Calculated properties

Within DFT (PBEsol), YLuSi2O7 in C2 is found to have a shortest Y nearest-neighbour distance of 2.222 Å and a maximum first-shell Y–neighbour separation r_max of 2.334 Å. LaYO3 in P3m1 (-3.6% biaxial strain in the (0001) plane) was studied in DFT (PBEsol) (remark: doubtful), where its shortest Y nearest-neighbour distance equals 2.164 Å and its maximum first-shell Y–neighbour separation r_max equals 2.260 Å. YNbO4 in P2/c, #13 was studied in DFT (PBEsol), where its shortest Y nearest-neighbour distance equals 2.294 Å and its maximum first-shell Y–neighbour separation r_max equals 2.429 Å. YAlTaNbO8 in P2, #3 was studied in DFT (PBE), where its shortest Y nearest-neighbour distance equals 2.176 Å and its maximum first-shell Y–neighbour separation r_max equals 2.317 Å. Within DFT (PBEsol), La4YLuO9 in Cm is found to have a shortest Y nearest-neighbour distance of 2.208 Å and a maximum first-shell Y–neighbour separation r_max of 2.243 Å. Within DFT (PBEsol), Y2GeSiO7 in Cm, #8 is found to have a shortest Y nearest-neighbour distance of 2.205 Å and a maximum first-shell Y–neighbour separation r_max of 2.318 Å. YInGa4Al2N8 in Pm, #6 was studied in DFT (PBEsol), where its shortest Y nearest-neighbour distance equals 2.121 Å and its maximum first-shell Y–neighbour separation r_max equals 2.226 Å. Within DFT (PBE), Y3Sc4N7 in C2/m, #12 is found to have a shortest Y nearest-neighbour distance of 2.315 Å and a maximum first-shell Y–neighbour separation r_max of 2.432 Å.